When the ordered PbSn0.5Ge0.5S2 (01-18) surface (space group #160) is calculated with r2SCAN, the specific surface energy is 0.18 J/m^2.

In experiments on WC (P-6m2), the mean surface energy is 2.8 J/m². We ran r2SCAN on the hexagonal tungsten monocarbide (10-10) surface and found that its specific surface energy is 3.96 J/m^2.

We ran r2SCAN on the Hf3MoAl2 (11-20) surface (space group #164) and found that its specific surface energy is 2.13 J/m^2.

We ran r2SCAN+rVV10 on the PbTe3 (114) surface (space group #123) and found that its specific surface energy is 0.37 J/m^2.

We ran r2SCAN on the ScCuAl4 (001) surface (space group #139) and found that its specific surface energy is 1.35 J/m^2.

When the Ac4As3 (310) surface (space group #221) is calculated with r2SCAN+rVV10, the specific surface energy is 0.91 J/m^2.

When the ordered Hg0.5Cd0.5AsP (103) surface (space group #76) is calculated with r2SCAN (remark: may be polar), the specific surface energy is 0.50 J/m^2.

We ran r2SCAN+rVV10 on the AgZn2InSe4 (103) surface (space group #82) and found that its specific surface energy is 0.58 J/m^2.

We ran r2SCAN on the (211) surface of tetragonal Mo2B (space group I4/mcm) and found that its specific surface energy is 3.08 J/m^2.

When the Ta4PtP (111) surface (space group #124) is calculated with r2SCAN, the specific surface energy is 2.41 J/m^2.

We ran r2SCAN on the Ti4GeB2N2 (20-23) surface (space group #187) and found that its specific surface energy is 2.11 J/m^2.

When the MnV3Cl8 (0001) surface (space group #164) is calculated with r2SCAN+U+rVV10, the specific surface energy is 0.12 J/m^2.

When the NiMn(BO3)2 (01-12) surface (space group #148) is calculated with r2SCAN+U, the specific surface energy is 1.07 J/m^2.

We ran r2SCAN on the Ni3Be2Si (10-11) surface (space group #164) (spin polarisation off) and found that its specific surface energy is 2.18 J/m^2.

We ran r2SCAN+rVV10 on the thortveitite-type scandium digermanate (111) surface and found that its specific surface energy is 1.28 J/m^2.

When the (310) surface of Al4SiTe4 (space group I-4) is calculated with r2SCAN (remark: perhaps lowered by a distortion), the specific surface energy is 0.56 J/m^2.

When the Li7Cu3AlGe4 (111) surface (space group #215) is calculated with r2SCAN+rVV10, the specific surface energy is 1.05 J/m^2.

When the Fe8NiRh3 (111) surface (space group #123) is calculated with r2SCAN, the specific surface energy is 2.42 J/m^2.

We ran r2SCAN on the (101) surface of VMn2Co3Ge3 (space group Ima2) and found that its specific surface energy is 1.66 J/m^2.

When the (111) surface of BaAg2Se2 (space group Pnma) is calculated with r2SCAN+rVV10, the specific surface energy is 0.69 J/m^2.

When the orthorhombic silver rhodanide (101) surface is calculated with r2SCAN, the specific surface energy is 0.10 J/m^2.

We ran r2SCAN+rVV10 on the Sn3TeS5 (103) surface (space group #24) and found that its specific surface energy is 0.44 J/m^2.

We ran PBEsol on the Sc2Ti2MoIn (111) surface (space group #123) and found that its specific surface energy is 1.69 J/m^2.

When the MgNb2O4 (011) surface (space group #58) is calculated with r2SCAN+rVV10, the specific surface energy is 2.09 J/m^2.